Simulation summary

BH2Br on the (110) surface of molybdenum was studied in RPBE//rev-vdW-DF2 (remark: the same calculation in rev-vdW-DF2 missed its lab check on binding energies; some starts fell apart, so it may be short-lived), where its harmonic free energy of adsorption at 10 Pa (200 °C) equals -0.88 eV, its harmonic free energy of adsorption at 10 Pa (300 °C) equals -0.62 eV and its harmonic free energy of adsorption at 10 Pa (400 °C) equals -0.36 eV.